Calculated properties

| crystal | theory | remark | result |
|---|---|---|---|
| MgBr2(0001) (P-3m1) grown on CdBr2(0001) (P63mc) [4H polytype] | r2SCAN+rVV10 | - | interface separation energy 0.196 J/m2; minimum atom–atom distance between film and substrate 3.94 angstrom; interfacial dipole -0.0494 eV |
| Cd(0001) (P63/mmc) grown on K2Te(110) (Fm-3m), lattice match 2 | r2SCAN+rVV10 | this method failed a lab check: work of separation | interface separation energy 0.476 J/m2 |
| Al(100) (Fm-3m)/ZnGa2O4(110) (Fd-3m) | r2SCAN+rVV10 with HSE06 band edges | this method failed a lab check: a barrier's change between two metals on one substrate | E_c − E_F at the interface 0.0790 eV; E_F − E_v at the interface 4.34 eV |
| AlGaN2(110) (Pmc21) [wurtzite (10-10)] grown on SiB3(110) (Imma) | r2SCAN+rVV10 | - | interface separation energy 2.79 J/m2; minimum atom–atom distance between film and substrate 1.51 angstrom; interfacial dipole -0.703 eV |